Crystal & Space group & Theory & Result & experiment \\
\hline
LaAlGe (lanthanum aluminum germanide) & I4$_{1}$md & r2SCAN+rVV10 & density 5.66 g/cc; ΔE vs. competing phases -81 meV/atom; cohesive energy of the solid 4.83 eV/atom; electronic DOS g(E$_{F}$) 0.11 per eV per atom & - \\
Br3 Cl1 Li4 & I$\bar{4}$2m & r2SCAN+rVV10 & density 2.70 g/cc; ΔE vs. competing phases 20 meV/atom; cohesive energy of the solid 3.34 eV/atom & - \\
Co2 Mg1 P2 & I4/mmm & DFT (r2SCAN) & density 5.34 g/cc; ΔE vs. competing phases 24 meV/atom; cohesive energy of the solid 4.17 eV/atom; electronic DOS g(E$_{F}$) 0.33 per eV per atom & - \\
L10 TaIr & - & DFT (r2SCAN) & density 19.58 g/cc; ΔE vs. competing phases -3 meV/atom; cohesive energy of the solid 8.19 eV/atom; electronic DOS g(E$_{F}$) 0.68 per eV per atom & - \\
BiCuS2 & Cmc21 & DFT (r2SCAN) & density 6.26 g/cc; ΔE vs. competing phases 17 meV/atom; cohesive energy of the solid 3.36 eV/atom & BiCuS2 (emplectite, Pnma): density = 6.38 g/cm³ (298 K) \\
NaSnCl$_{3}$ (sodium tin trichloride) & Pna2$_{1}$ & r2SCAN+rVV10 & density 3.18 g/cc; ΔE vs. competing phases 8 meV/atom; cohesive energy of the solid 3.29 eV/atom & - \\
CsCrCl$_{3}$ (cesium chromium trichloride) & Pm$\bar{3}$m & r2SCAN+rVV10 & density 3.86 g/cc; ΔE vs. competing phases -11 meV/atom; cohesive energy of the solid 3.58 eV/atom; electronic DOS g(E$_{F}$) 0.18 per eV per atom & - \\
ThCuAsO & P4/nmm & DFT (r2SCAN) & density 9.66 g/cc; ΔE vs. competing phases -61 meV/atom; cohesive energy of the solid 6.00 eV/atom; electronic DOS g(E$_{F}$) 0.03 per eV per atom & - \\